Simulation summary

At the PBE0-D3(BJ) level, the gas-phase reaction B(CH2SiMe3)Cl2 → BCl2 + CH2SiMe3 (remark: not checked against measurements) shows a bond dissociation enthalpy at 298 K of 443.3 kJ/mol and a ΔrS(298 K, 1 bar) of 201 J/(mol K). At the CCSD(T)//PBE0-D3(BJ) level, the gas-phase reaction Sn(SiH3)Cl3 → SnCl3 + SiH3 shows a bond dissociation enthalpy at 298 K of 271.1 kJ/mol. According to r²SCAN-D4//PBE0-D3(BJ), the gas-phase reaction Zn(OMe)2 → Zn(OMe) + OMe (remark: not checked against measurements) has a bond dissociation enthalpy at 298 K of 318.6 kJ/mol. At the CCSD(T)//PBE0-D3(BJ) level, the gas-phase reaction Cd(NMe2)2 → Cd(NMe2) + NMe2 (remark: not checked against measurements; a large T1 diagnostic) shows a bond dissociation enthalpy at 298 K of 218.9 kJ/mol.